Calculated properties

* LiYF4 (I41/a): QSGW with the vertex QP energy gap at the vertex-corrected QSGW level 14.24 eV, vertex-corrected QSGW direct band gap 14.24 eV; vs measured: band gap 10.3 eV (scheelite, single crystal), band gap 10.48 eV
* tetragonal InTlSe<sub>2</sub> (I4/mcm): QSGW with the vertex QP energy gap at the vertex-corrected QSGW level 1.67 eV, vertex-corrected QSGW direct band gap 1.67 eV; vs measured: band gap 1.22 eV (single crystal, 300 K, indirect), smallest direct gap 1.36 eV (TlSe type, single crystal, forbidden direct transition, extrapolated to zero pressure, optical absorption)
* InAuZr (F-43m): QSGW with the vertex QP energy gap at the vertex-corrected QSGW level 0.53 eV, vertex-corrected QSGW direct band gap 0.62 eV
* GaSc<sub>3</sub>O<sub>6</sub> (R-3): QSGW with the vertex QP energy gap at the vertex-corrected QSGW level 8.34 eV, vertex-corrected QSGW direct band gap 8.41 eV